When triclinic ZnNiSb₂F₁₆ (space group P1̄) is calculated with r2SCAN+rVV10, the atomic volume is 14.4 Å^3/atom.
We ran r²SCAN on LaCoGa2Ge (space group I4mm) and found that its atomic volume is 18.8 Å^3/atom.